DFT results

[r²SCAN] akimotoite (magnesium metasilicate): theoretical band gap E_g = 7.11 eV; vs lab value: MgSiO3 (enstatite, Pbca): band gap = 8.8 eV (300 K, normal-incidence specular reflectance)
[DD-r²SCANH] Ca3Sc4O9 [R3]: theoretical band gap E_g = 6.64 eV
[HSE06+D3] GaSCl [Amm2]: theoretical band gap E_g = 3.89 eV
[AM05] TiRh [P4/mmm]: theoretical band gap E_g = 0.00 eV; vs lab value: TiRh (phase not stated): band gap = 0 eV (a metal, no gap)
[r²SCAN] BaAl2ZrO6 [P4/mmm]: theoretical band gap E_g = 2.11 eV
[HSE] CdSn2Se2Te [Fmm2], same cell size and shape as GeSn2Se2Te: theoretical band gap E_g = 0.00 eV
[HSE06+D3(BJ)] ZrSn2Se6 [P-31c], same cell size and shape as ZrSn2S6: theoretical band gap E_g = 0.66 eV
[optB88-vdW] HgTeSe2 [C2/m] (remark: doubtful: the gap is so narrow that the bands may be crossed or inverted): theoretical band gap E_g = 0.07 eV
[r²SCAN] ordered Mg0.6Zn0.3Hg0.1S0.2Te0.8 [Cm]: theoretical band gap E_g = 0.93 eV
[r²SCAN] ZnPb3S4 [R-3m]: theoretical band gap E_g = 0.46 eV
[GGA-PBEsol] V6Cr2Mo3In [Immm], at 9 GPa: theoretical band gap E_g = 0.00 eV
[HSE] NbW2Ge2Si4 [Fmm2], -0.75% uniaxial strain along [010]: theoretical band gap E_g = 0.00 eV